DFT results

We ran MACE-MPA-0 (machine-learned potential) on monoclinic PbHgTe2 in #12 (ordered C2/m structure) and found that its energy of formation is -0.2 eV per atom. When tetragonal AuCd4 in #87 is calculated with DFT-r2SCAN (remark: doubtful: the cell is unstable against strain in DFT), the elastic constant C11 is 81.49 GPa, the elastic constant C12 is 66.23 GPa, the elastic constant C13 is 66.02 GPa, the elastic constant C33 is 83.99 GPa and the elastic constant C44 is -12.46 GPa. When orthorhombic LaLu2TaO7 in #63 ((001)-plane biaxial strain: +1.5%) is calculated with DFT (LDA), the calculated band gap is 3.4 eV. We ran MACE-MPA-0 (machine-learned potential) on trigonal InAl5As3Bi3 in #156 (remark: without LO-TO splitting) and found that its top optical phonon is 331 cm⁻¹. When trigonal Hf2SnSSe5 in #156 ((0001)-plane biaxial strain: +2%) is calculated with r²SCAN0, the calculated band gap is 2.1 eV. We ran SevenNet-0+D3(BJ) (machine-learned potential) on rhombohedral Sc4Se3Te3 in #166 ((0001)-plane biaxial strain: +0.75%) and found that its volume is 26 Å³ per atom. We ran PET-MAD-S 1.6 (machine-learned potential) on rhombohedral Cd6S5Se in #160 (at a pressure of 2 GPa) and found that its volume is 25 Å³ per atom. When tetragonal WCoNi6 in #123 is calculated with PET-OMat-S (machine-learned potential) (remark: without LO-TO splitting), the top optical phonon is 257 cm⁻¹.